Simulation summary

gas-phase dissociation SnMe2(OH) → SnMe(OH) + CH3; r2SCAN-D4//ωB97X-D3(BJ) (remark: not checked against measurements); BDE(0 K): 1.20 eV
gas-phase bond fission of IrH(PF$_{3}$)$_{3}$ yielding Ir(PF$_{3}$)$_{3}$ + H; ωB97M-V//ωB97X-D3(BJ) (remark: not checked against measurements); BDE(0 K): 3.53 eV